Computed values

Within r2SCAN, TaFeRhGa [F-43m, No. 216] is found to have a colour CIELAB (L*) of 75, a colour CIELAB (a*) of 1, a colour CIELAB (b*) of -1 and a colour CIELAB (C*) of 2.

Within r2SCAN, Sc6Sn2CO [Fm-3m] is found to have a colour CIELAB (L*) of 64, a colour CIELAB (a*) of 0.00, a colour CIELAB (b*) of -6 and a colour CIELAB (C*) of 6.

Hf2IrIn [P4/mmm] was studied in r2SCAN, where its colour CIELAB (L*) equals 76, its colour CIELAB (a*) equals -1, its colour CIELAB (b*) equals 1 and its colour CIELAB (C*) equals 2.

Within r2SCAN, Mg3Ir [P63/mmc, No. 194] is found to have a colour CIELAB (L*) of 81, a colour CIELAB (a*) of -3, a colour CIELAB (b*) of 1 and a colour CIELAB (C*) of 3.

Within r2SCAN, La2AuGa7 [P4mm, No. 99] is found to have a colour CIELAB (L*) of 82, a colour CIELAB (a*) of 2, a colour CIELAB (b*) of -1 and a colour CIELAB (C*) of 2.

Hf2PdCu [P4/mmm] was studied in r2SCAN, where its colour CIELAB (L*) equals 78, its colour CIELAB (a*) equals 3, its colour CIELAB (b*) equals 9 and its colour CIELAB (C*) equals 10.

Within r2SCAN, L12 YPd3 is found to have a colour CIELAB (L*) of 75, a colour CIELAB (a*) of 0.00, a colour CIELAB (b*) of -10 and a colour CIELAB (C*) of 10.

Ca2Pt2AsP [Pmc21] was studied in r2SCAN, where its colour CIELAB (L*) equals 73, its colour CIELAB (a*) equals 2, its colour CIELAB (b*) equals -1 and its colour CIELAB (C*) equals 2.